First-principles data

At the PBE+D3(BJ) level, a neutral Bi antisite on the Sb site in a sheet of BiSbTe3 (20-atom cell) shows an EA of 4.13 eV.